We ran PBEsol on r2SCAN geometries on vacancy-mediated migration of Ta in OsAl (Pm-3m, cubic) (solute Ta substituted for Os plus an Os vacancy as the starting pair, whose minimum-energy configuration has Ta on the Al site, rich conditions bounded by the pure elements or by vacancies forming spontaneously, ignoring competing phases) (remark: the same calculation in r2SCAN missed its lab check; an upper bound; diffusion in real samples may be far faster) and found that its activation energy of diffusion with equilibrium vacancies, Os-rich is 4.11 eV and its activation energy of diffusion with equilibrium vacancies, Al-rich is 3.40 eV.